Mg impurity at the Σ9 (221)[1-10] symmetric tilt grain boundary in face-centered cubic Rh, substituting on the most compressed Rh site, one solute atom per 0.87 nm²; DFT (r2SCAN) (remark: this method missed its lab check); segregation energy from a substitutional site in bulk Rh (negative if bound) -0.01 eV
In at the Rh(111)/α-quartz SiO2(0001) coincidence interface with O-terminated SiO2, one solute atom per 0.81 nm², matched at 13:4 surface cells, rotated by 13.9°, SiO2 strained by -1.5% and -1.5%; RPBE (remark: not checked against measurements; an idealized interface, with no sites tried inside the SiO2); segregation energy from a substitutional site in bulk Rh (negative if bound) (most stable site) -1.08 eV